First-principles data

Formula	Symmetry	Case	Theory	Remark	Result	experiment
zinc-blende aluminium antimonide	-	-	r2SCAN+D4	-	electron effective mass 0.31 m_0	electron mass = 0.39 m_e (zincblende)
PtIrSi₂	Pmm2, No. 25	-	DFT (r2SCAN)	-	mean atomic volume 14.2 Å3/atom	-
VOF3	P21/c	+1.5% biaxial strain in the (010) plane, other dimensions held	PBE+D3(BJ)	-	hole effective mass (harmonic mean over directions) 6.707 m_0; total energy per atom referenced to zero strain -0.137 meV atom⁻¹; half-trace of the in-plane stress tensor (compression negative) 0.594 GPa	-
BiSrTe₂F	-	2D sheet	DFT (LDA)	doubtful: it includes the strain energy of another functional's geometry	enthalpy of formation -1.59 eV per atom	-